Q: What does PBEsol ΔSCF on HSE06+D3(BJ) geometries give for a W atom (bonded to 5 Se at 2.47 to 2.54 Å; 3.0 Å from the defect's centre; 2.9 Å into the monolayer WSe2 from the other interface) at a Se vacancy with added 2 F (charge -2; 1.2 Å into the monolayer WSe2 from the interface) in a stack of amorphous HfO2 on monolayer WSe2 (remark: atoms' shifts narrowly missed their lab check; one small model of the interface)?
A: The ΔBE (W 4f, same atom, with defect minus without) is -1.17 eV, the W 4f initial-state shift referenced to the same atom without the defect is -1.11 eV and the contribution of final-state screening to the tungsten 4f XPS shift compared with the same atom without the defect is -0.06 eV.

Task: estimate the r²SCAN ΔSCF result for a Mo–H defect pair (Mo_W–H_i) in 2H-WSe2 (2H polytype, at the measured lattice, charge +1, atom: W with 1 H at 1.91 Å and 6 Se at 2.52 to 2.55 Å, 1.9 Å from the defect) (remark: such values missed their lab check, which had only other elements).
Answer: W 4f core-level binding energy shift from the defect-free crystal 0.73 eV, initial-state contribution to the W 4f core-level shift relative to the perfect crystal 0.70 eV and final-state term of the W 4f CLS (referenced to the defect-free bulk) 0.03 eV